Calculated properties

pyrite-type IrO2 by vdW-DF-C09 => E_f -1.10 eV/atom; vs lab value: IrO2 (tetragonal, P42/mnm): formation enthalpy = -242 kJ/mol, or -0.836 eV/atom